First-principles data

formula; symmetry; functional; formation energy [eV/atom]
ZrNCl; R3̄m; r²SCAN+D4; -2.19